Calculated properties

RPBE//rev-vdW-DF2 gives Al(dmap)(CH3) adsorbed on Ni(111) (dmap: 1-dimethylamino-2-propoxide) (remark: the same calculation in rev-vdW-DF2 missed its lab check) a reaction energy of formation from solid aluminum and the gases CH$_{4}$, H$_{2}$O, NH$_{3}$ and H$_{2}$ of 4.79 eV.